Crystal; Symmetry; System; Method; Remark; Result
full-Heusler Ni2MnSn(100) slab; -; terminated by 2 Ni, with MnSn beneath and, on the other side, MnSn-terminated, with 2 Ni beneath; r2SCAN; -; "mean surface energy 1.81 J/m²; mean tensile surface stress averaged over directions 2.0 N/m"
3C-SiC; F-43m, cubic; Pt_i; HSE06; further charges may be stable; "transition level above valence band (+2/+1) 0.84 eV; transition level below conduction band (+2/+1) 1.39 eV; transition level above valence band (+1/0) 1.20 eV; transition level below conduction band (+1/0) 1.03 eV"
trigonal Pu(HPO3)2; P-3m1, trigonal; V_H^{×}, H-rich; r2SCAN+rVV10; -; formation energy 1.70 eV
monoclinic Sc2GeTe4; C2/m, monoclinic; Sc_i; r2SCAN+rVV10 with HSE06 band edges; further charges may be stable; "transition level above valence band (+3/+2) 0.51 eV; transition level below conduction band (+3/+2) 0.29 eV"
GdAlO3 perovskite; -; Gd vacancy diffusion, ion charge: 3, path: the easiest; HSE06 on a learned potential's paths; -; migration barrier 4.30 eV
cubic niobium nickel nitride (Nb4Ni2N); Fd-3m, cubic; Ga in dilute solid solution; r2SCAN; it replaces Ni; "heat of solution at saturation -0.23 eV; change of volume 2.7 Å³ per solute atom"
RhAs2; P21/c; C on As's site, site 4e at 0.16 0.13 0.82; r2SCAN with HSE06 band edges; -; "transition level above valence band (0/-1) 0.01 eV; transition level below conduction band (0/-1) 0.72 eV"
tetragonal ordered MnNi2Ga0.5Al0.5(001) slab; P4/mmm, tetragonal; MnGa-terminated, with 2 Ni beneath; r2SCAN; -; work function 4.06 eV
monoclinic iron aluminum silicide (Fe8Al2Si); C2/m, monoclinic; V_Fe^{×}, site 4i at 0.36 0 0.83, Fe-rich; r2SCAN; -; "unrelaxed formation energy 1.22 eV; change of net moment -2.2 μB"
tetragonal BaSr2AlO4F; I4/mcm, tetragonal; Ni_Al; r2SCAN with HSE06 band edges; -; "unpaired electrons (charge +1) 2; unpaired electrons (charge 0) 3; unpaired electrons (charge -1) 2; unpaired electrons (charge -2) 1; unpaired electrons (charge -3) 0.00"
trigonal Ge2As2Te5; P-3m1, trigonal; V_As, in the growth that favours it most; r2SCAN+rVV10 with HSE06 band edges; -; "formation energy with Fermi level at valence band top (charge +1) 0.40 eV; formation energy with Fermi level at valence band top (charge 0) 0.00 eV; formation energy with Fermi level at valence band top (charge -1) 0.00 eV; formation energy with Fermi level at valence band top (charge -2) 0.01 eV; formation energy with Fermi level at valence band top (charge -3) 0.01 eV"
delafossite CuTaN2; R-3m; (01-12) surface, ending in N over CuTa, from the bulk band edges; HSE06; -; electron affinity 4.05 eV